First-principles data

formula, symmetry, method, E_f [eV atom⁻¹]
Y3Zn2In4, C2/m, r2SCAN, -0.6
Hf9V4S, No. 194, r2SCAN, -0.2
YScSe3, No. 5, r2SCAN+rVV10, -2.1
Zr2Ni2AlSb, I-42d, r2SCAN, -0.8